RhLaCa3 [C2/m] | r²SCAN | reflectivity for light of wavelength 450 nm 41 % | reflectivity for light of wavelength 550 nm 48 % | reflectivity for light of wavelength 633 nm 57 % | reflectivity for light of wavelength 650 nm 58 %
Ga4Pd2Ca3 [C2/m] | r²SCAN | reflectivity for light of wavelength 450 nm 60 % | reflectivity for light of wavelength 550 nm 62 % | reflectivity for light of wavelength 633 nm 62 % | reflectivity for light of wavelength 650 nm 62 %
SnGaAu4 [C2/m] | r²SCAN | reflectivity for light of wavelength 450 nm 67 % | reflectivity for light of wavelength 550 nm 69 % | reflectivity for light of wavelength 633 nm 72 % | reflectivity for light of wavelength 650 nm 73 %
Ca2RhIrGe2 [Ibam] | r²SCAN | reflectivity for light of wavelength 450 nm 36 % | reflectivity for light of wavelength 550 nm 47 % | reflectivity for light of wavelength 633 nm 48 % | reflectivity for light of wavelength 650 nm 48 %
Y2RhIr3 [R-3m] | r²SCAN | reflectivity for light of wavelength 450 nm 64 % | reflectivity for light of wavelength 550 nm 64 % | reflectivity for light of wavelength 633 nm 68 % | reflectivity for light of wavelength 650 nm 68 %
Ni3Nb2Ge [P63/mmc] | r²SCAN | reflectivity for light of wavelength 450 nm 57 % | reflectivity for light of wavelength 550 nm 54 % | reflectivity for light of wavelength 633 nm 59 % | reflectivity for light of wavelength 650 nm 59 %
Pd2HoGe2 [I4/mmm] | r²SCAN | reflectivity for light of wavelength 450 nm 40 % | reflectivity for light of wavelength 550 nm 45 % | reflectivity for light of wavelength 633 nm 56 % | reflectivity for light of wavelength 650 nm 56 %
SnGaZn11 [C2/m] | r²SCAN | reflectivity for light of wavelength 450 nm 88 % | reflectivity for light of wavelength 550 nm 87 % | reflectivity for light of wavelength 633 nm 87 % | reflectivity for light of wavelength 650 nm 87 %
GaIrGe [F-43m] | r²SCAN | reflectivity for light of wavelength 450 nm 54 % | reflectivity for light of wavelength 550 nm 44 % | reflectivity for light of wavelength 633 nm 57 % | reflectivity for light of wavelength 650 nm 63 %
Au6Y5Ca [Cmmm] | r²SCAN | reflectivity for light of wavelength 450 nm 28 % | reflectivity for light of wavelength 550 nm 39 % | reflectivity for light of wavelength 633 nm 55 % | reflectivity for light of wavelength 650 nm 59 %
Zn3Au13 [P4mm] | r²SCAN | reflectivity for light of wavelength 450 nm 48 % | reflectivity for light of wavelength 550 nm 70 % | reflectivity for light of wavelength 633 nm 87 % | reflectivity for light of wavelength 650 nm 88 %
HfZrB3 [Cmcm] | r²SCAN | reflectivity for light of wavelength 450 nm 48 % | reflectivity for light of wavelength 550 nm 47 % | reflectivity for light of wavelength 633 nm 48 % | reflectivity for light of wavelength 650 nm 48 %
NiAs-type CrTe | r²SCAN | reflectivity for light of wavelength 450 nm 21 % | reflectivity for light of wavelength 550 nm 19 % | reflectivity for light of wavelength 633 nm 24 % | reflectivity for light of wavelength 650 nm 27 %
Y3CSe2 [Immm] | r²SCAN | reflectivity for light of wavelength 450 nm 28 % | reflectivity for light of wavelength 550 nm 28 % | reflectivity for light of wavelength 633 nm 25 % | reflectivity for light of wavelength 650 nm 24 %
PaCoAu [Cmcm] | r²SCAN | reflectivity for light of wavelength 450 nm 54 % | reflectivity for light of wavelength 550 nm 54 % | reflectivity for light of wavelength 633 nm 52 % | reflectivity for light of wavelength 650 nm 53 %
BiCoRhO6 [P312] | r2SCAN+U | reflectivity for light of wavelength 450 nm 20 % | reflectivity for light of wavelength 550 nm 16 % | reflectivity for light of wavelength 633 nm 24 % | reflectivity for light of wavelength 650 nm 27 %